Simulation summary

Calculations on HgS<sub>4</sub>Zn<sub>3</sub> (P3m1) (+2% (0001) biaxial strain) with GGA-PBEsol yield a calculated band gap of 0.84 eV.
Calculations on MoNiTi<sub>3</sub>V<sub>3</sub> (R-3) with r²SCAN yield a density of 6.491 g/cm³, a mean distance to the nearest neighbour of 2.443 Å, a lattice constant a of 6.852 Å, a lattice constant c of 17.03 Å and a mean distance from the Ni site to its 12 nearest neighbours of 2.706 Å.
With r²SCAN, we obtain for Cu<sub>5</sub>Ir<sub>3</sub> (P4mm) a density of states within about 0.2 eV of the Fermi level of 0.952 states/eV per atom.
Calculations on Cr4VSe8 (P-3m1) with mBEEF yield a density of states within about 0.4 eV of the Fermi level of 0.366 states/eV per atom, a spin polarisation near the Fermi level of 80.80 % and a largest spin moment on one atom of 3.082 μB.
Calculations on N<sub>3</sub>Zr<sub>4</sub> (R3m) (+0.8% (0001) biaxial strain) with LAK (remark: doubtful: the average over energy may be far from the value at the Fermi level itself, and can even change the other way) yield a density of states within about 0.2 eV of the Fermi level of 0.657 states/eV per atom.
With r²SCAN, we obtain for Al<sub>4</sub>B<sub>2</sub>P<sub>5</sub>Sb (P3m1) a density of 3.013 g/cm³, a mean distance to the nearest neighbour of 2.210 Å, a lattice constant a of 3.709 Å, a lattice constant c of 18.79 Å and a mean distance from the Al site to its first shell of neighbours of 2.364 Å.
Calculations on C<sub>6</sub>H<sub>6</sub>BrN (P2<sub>1</sub>/m) (at p = 6 GPa) with HSE06+D3(BJ) yield a calculated band gap of 4.46 eV.
Calculations on Al<sub>4</sub>CdIn<sub>2</sub>La (P4/mmm) (-1.5% strain applied along the [110] axis) with SevenNet-0 (machine-learned potential) (remark: doubtful: it relaxed to a cell whose proportions differ from the given one's by over 8%) yield an energy relative to the unstrained cell of -1.109 meV/atom and a uniaxial stress, positive in tension of 0.949 GPa.